Within r²SCAN, Bi impurity in B₂Ti (P6/mmm, no. 191) (rich limits from the elemental reference phases or the onset of spontaneous vacancy formation, neglecting secondary compound phases) (remark: this method missed its lab check; may not be converged with the cell's size; this route is in doubt) is found to have a Q (V_Ti mechanism, equilibrium, Ti-rich, from the most stable site) of 10.32 eV and an equilibrium activation energy for diffusion by the Ti vacancy mechanism, relative to its most stable site (B-rich limit) of 6.56 eV.
Cr impurity in SiTi (Pnma, no. 62) (rich limits from the elemental reference phases or the onset of spontaneous vacancy formation, neglecting secondary compound phases) was studied in optB86b-vdW on r2SCAN geometries (remark: the same calculation in r2SCAN missed its lab check), where its Q (V_Ti mechanism, equilibrium, Ti-rich, from the most stable site) equals 7.10 eV and its equilibrium activation energy for diffusion by the Ti vacancy mechanism, relative to its most stable site (Si-rich limit) equals 4.56 eV.